Formula; System; Theory; Remark; Core-level Ga 2p binding-energy shift (relative to its element's mean in the defect-free film) [eV]
amorphous-phase InGaZnO4; "Ga atom (neighbours O at 1.84, 1.85 and 1.87 Å; H at 1.59 Å; nearest metal Zn at 2.69 Å; 1.59 Å from the defect) at an O vacancy holding two H (charge 0; as two H on metals; the missing O was bonded to 1 In, 1 Ga and 1 Zn; nearest metals Ga at 1.9 Å, Zn at 2.3 Å, In at 2.5 Å, Ga at 2.8 Å and Ga at 3.1 Å)"; HSE06 ΔSCF on r2SCAN geometries; "not checked against measurements; a learned potential made the glass; includes a lasting rearrangement of the glass"; -0.09